{"compound": "unsupported 7-cation-layer ZrO2 (011) slab cleaved from the monoclinic P21/c phase", "system": "unpassivated", "method": "HSE06 on r2SCAN+rVV10 geometries", "remark": "this method missed its lab check; the k-mesh can miss a band edge", "IP (bulk VBM, higher-vacuum-level side) [eV]": 7.35, "ionization energy (IE) from the bulk VBM to the lower of the two faces' vacuum levels [eV]": 6.94}